[PBE+D3(BJ)] BiSbSeTe₂ (space group R3m, rhombohedral), freestanding sheet, 3L (remark: doubtful): CBM depth below vacuum = 4.4 eV
[PBE0@PBE] hafnium sulfide HfS₃ (space group P2₁/m, monoclinic), freestanding sheet, number of layers: 1: CBM depth below vacuum = 4.1 eV
[LDA] Sb₄S₃Te₃(010) surface (space group C2/m, monoclinic), thickness t = 8.1 Å: CBM depth below vacuum = 4.3 eV
[HSE06@PBE] Ga₂AlAs₂Sb(100) surface (space group Imm2, orthorhombic), thickness t = 4.2 Å: CBM depth below vacuum = 3.7 eV
[r²SCAN] Li2PbGeS4 (space group I-42m), (100) surface, 16.2 Å film: CBM depth below vacuum = 4.2 eV
[r²SCAN+D3(BJ)] gallium aluminum arsenide GaAlAs₂, (112̄0) thin film, slab thickness ca. 10 Å, Miller indices {110} referred to the underlying cubic lattice: CBM depth below vacuum = 4.3 eV
[SCAN] InBr (space group Cmcm), sheet, 1 layer: CBM depth below vacuum = 2.4 eV
[HSE06@PBE] 2H-WTe₂, freestanding sheet, 4L: CBM depth below vacuum = 3.5 eV
[GGA-PBEsol] Ga₆Te₃SeS₂, freestanding sheet (remark: doubtful): CBM depth below vacuum = 3.9 eV
[HSE] chalcopyrite CuInS₂(110) surface (space group I4̄2d, tetragonal), thickness t = 5.8 Å: CBM depth below vacuum = 4.0 eV [measured: CuInS2 (chalcopyrite, I-42d): electron affinity 4.04 eV]
[PBEsol+U] magnesium zinc oxide MgZnO₂ (space group P4/mmm, tetragonal), (110) surface, thickness t = 8.6 Å: CBM depth below vacuum = 3.3 eV
[LDA] W2Se3S (space group Cm), sheet, 1 layer (remark: doubtful): CBM depth below vacuum = 4.1 eV
[HSE] magnesium zinc oxide MgZn₃O₄ (space group P3m1, trigonal), (112̄0) surface, thickness t = 8.1 Å: CBM depth below vacuum = 3.6 eV
[PW91] AsSbSeTe2 (space group R3m), sheet, 2 layers (remark: doubtful): CBM depth below vacuum = 4.1 eV
[PBE0@PBE] SnSi₂Ge₃(100) surface (space group I4̄m2, tetragonal), H-terminated 6.1 Å slab: CBM depth below vacuum = 2.8 eV
[HSE] orthorhombic perovskite SrZrO₃(100) surface (space group Pnma, orthorhombic), thickness t = 11.8 Å: CBM depth below vacuum = 1.7 eV
[PBE+D3(BJ)] gallium arsenide GaAs, (110) surface, thickness t = 18.3 Å: CBM depth below vacuum = 4.3 eV [measured: electron affinity 4.07 eV (single crystal, (110) face, photoelectric threshold minus gap)]
[GGA-PBE] CdSiCTe (space group P3m1), (11-20) surface, 3.9 Å film: CBM depth below vacuum = 3.5 eV
[BLYP] Ta3N5 (space group Cmcm), (001) surface, 15.4 Å film: CBM depth below vacuum = 3.3 eV
[RPBE] AgPS3 (space group C2/m), (010) surface, 13.5 Å film: CBM depth below vacuum = 3.7 eV
[GGA-PBEsol] lithium copper sulfide LiCuS₂ (space group Pnnm, orthorhombic), (100) surface, thickness t = 5.8 Å: CBM depth below vacuum = 5.4 eV
[optB86b-vdW] Cd₃SeS₂(100) surface (space group Imm2, orthorhombic), thickness t = 10.4 Å: CBM depth below vacuum = 4.6 eV
[GGA-PBEsol] MgCd₂SeTe₂(010) surface (space group Cm, monoclinic), thickness t = 6.7 Å: CBM depth below vacuum = 3.7 eV
[r²SCAN] GaAlPSb(112̄0) surface (space group P3m1, trigonal), thickness t = 8.3 Å: CBM depth below vacuum = 3.8 eV
[LDA] Sn₃PbS₂Se₂, freestanding sheet (remark: doubtful): CBM depth below vacuum = 3.3 eV
[GGA-PBEsol] cesium thallium iodide CsTlI₂ (space group P3̄m1, trigonal), (101̄0) surface, thickness t = 4.5 Å: CBM depth below vacuum = 2.7 eV
[RPBE] InGa2As3 (space group I-4m2), (100) surface, 8.3 Å film: CBM depth below vacuum = 3.6 eV
[revTPSS] TiSiO₄(100) surface (space group Cmmm, orthorhombic), thickness t = 15.6 Å: CBM depth below vacuum = 6.5 eV
[LDA] Bi₂Sb₂SeTe₄S, freestanding sheet (remark: doubtful): CBM depth below vacuum = 5.1 eV
[LDA+U] GeCrTe3 (space group R-3), sheet, 1 layer: CBM depth below vacuum = 4.7 eV
[GGA-PBE] GeSi₃(112̄0) surface (space group P3m1, trigonal), H-terminated 5.8 Å slab: CBM depth below vacuum = 2.8 eV
[GGA-PBE] wolframite NiWO₄(001) surface, thickness t = 9.9 Å: CBM depth below vacuum = 6.7 eV